DFT results

Crystal	Symmetry	System	Functional	Remark	Relative energy vs. the P3̄m1 ordering with 29% heteroatomic pairs [meV/atom]
Pb2Sc2Se5	P3m1	P3m1 order with 43% unlike pairs	rev-vdW-DF2	-	27.81
Ge₂Sc₂Te₅	P3̄m1	ordered, space group P3̄m1, 0% unlike pairs	SCAN	doubtful: it includes the strain energy of another functional's geometry	87.92
Y₂Ge₂Te₅	P3̄m1	ordered, space group P3̄m1, 43% unlike pairs	PET-MAD-S 1.6 (machine-learned potential)	doubtful: it includes the strain energy of another functional's geometry	8.236
Ge₂As₂Te₅	P3m1	ordered, space group P3m1, 29% unlike pairs	r2SCAN meta-GGA	doubtful: it includes the strain energy of another functional's geometry	-8.185
Ge₂V₂Te₅	P3̄m1	ordered, space group P3̄m1, 0% unlike pairs	GGA-PBEsol	doubtful: it includes the strain energy of another functional's geometry	37.55
Hg2Sb2Te5	P3m1	P3m1 order with 43% unlike pairs	PET-MAD-S 1.6 (machine-learned potential)	-	19.47